{"compound": "chalcopyrite LiInTe2", "method": "r2SCAN+rVV10", "crystal density [g/cc]": 4.79, "formation energy with respect to competing phases [meV atom⁻¹]": -31, "E_coh per atom [eV per atom]": 3.07, "experiment": "density = 4.87 g/cm³ (tetragonal)"}